According to PBE0-D3(BJ), the gas-phase reaction SnMe3(CH2SiMe3) → SnMe3 + CH2SiMe3 has a Sn-C distance to the leaving ligand in the reactant of 2.155 Å, a total Wiberg-Mayer bond order to the leaving ligand of 0.85, a relaxed force constant of the bond that breaks of 202 N/m, a Bader charge on the leaving ligand in the reactant of -0.40 e and an electronic dissociation energy to unrelaxed fragments of 336 kJ/mol.
At the PBE0-D3(BJ) level, the gas-phase reaction SnH3Et → SnH3 + Et shows a Sn-C distance to the leaving ligand in the reactant of 2.151 Å, a total Wiberg-Mayer bond order to the leaving ligand of 0.91, a relaxed force constant of the bond that breaks of 208 N/m, a Bader charge on the leaving ligand in the reactant of -0.34 e and an electronic dissociation energy to unrelaxed fragments of 306 kJ/mol.
According to PBE0-D3(BJ), the gas-phase reaction Sn(CH2SiMe3)Cl3 → SnCl3 + CH2SiMe3 has a Sn-C distance to the leaving ligand in the reactant of 2.111 Å, a total Wiberg-Mayer bond order to the leaving ligand of 0.87, a relaxed force constant of the bond that breaks of 220 N/m, a Bader charge on the leaving ligand in the reactant of -0.21 e and an electronic dissociation energy to unrelaxed fragments of 327 kJ/mol.
According to PBE0-D3(BJ), the gas-phase reaction SnMe3(CH2Ph) → SnMe3 + CH2Ph has a Sn-C distance to the leaving ligand in the reactant of 2.177 Å, a total Wiberg-Mayer bond order to the leaving ligand of 0.80, a relaxed force constant of the bond that breaks of 189 N/m, a Bader charge on the leaving ligand in the reactant of -0.42 e and an electronic dissociation energy to unrelaxed fragments of 296 kJ/mol.
According to PBE0-D3(BJ), the gas-phase reaction SnH3(CF3) → SnH3 + CF3 has a Sn-C distance to the leaving ligand in the reactant of 2.206 Å, a total Wiberg-Mayer bond order to the leaving ligand of 0.81, a relaxed force constant of the bond that breaks of 192 N/m, a Bader charge on the leaving ligand in the reactant of -0.48 e and an electronic dissociation energy to unrelaxed fragments of 291 kJ/mol.
According to PBE0-D3(BJ), the gas-phase reaction SnMe → Sn + Me (remark: spin-orbit coupling is treated only roughly) has a Sn-C distance to the leaving ligand in the reactant of 2.191 Å, a total Wiberg-Mayer bond order to the leaving ligand of 0.96, a relaxed force constant of the bond that breaks of 176 N/m, a Bader charge on the leaving ligand in the reactant of -0.44 e and an electronic dissociation energy to unrelaxed fragments of 263 kJ/mol.
At the PBE0-D3(BJ) level, the gas-phase reaction SnMe3(nPr) → SnMe3 + nPr shows a Sn-C distance to the leaving ligand in the reactant of 2.164 Å, a total Wiberg-Mayer bond order to the leaving ligand of 0.86, a relaxed force constant of the bond that breaks of 200 N/m, a Bader charge on the leaving ligand in the reactant of -0.38 e and an electronic dissociation energy to unrelaxed fragments of 313 kJ/mol.
According to PBE0-D3(BJ), the gas-phase reaction SnF4(CO) → SnF4 + CO has a Sn-C distance to the leaving ligand in the reactant of 2.624 Å, a total Wiberg-Mayer bond order to the leaving ligand of 0.26, a relaxed force constant of the bond that breaks of 20 N/m, a Bader charge on the leaving ligand in the reactant of 0.07 e and an electronic dissociation energy to unrelaxed fragments of 40 kJ/mol.
At the PBE0-D3(BJ) level, the gas-phase reaction Sn(nPr)4 → Sn(nPr)3 + nPr shows a Sn-C distance to the leaving ligand in the reactant of 2.169 Å, a total Wiberg-Mayer bond order to the leaving ligand of 0.86, a relaxed force constant of the bond that breaks of 196 N/m, a Bader charge on the leaving ligand in the reactant of -0.38 e and an electronic dissociation energy to unrelaxed fragments of 316 kJ/mol.
At the PBE0-D3(BJ) level, the gas-phase reaction SnMe3(OEt) → SnMe2(OEt) + Me shows a Sn-C distance to the leaving ligand in the reactant of 2.142 Å, a total Wiberg-Mayer bond order to the leaving ligand of 0.85, a relaxed force constant of the bond that breaks of 213 N/m, a Bader charge on the leaving ligand in the reactant of -0.38 e and an electronic dissociation energy to unrelaxed fragments of 327 kJ/mol.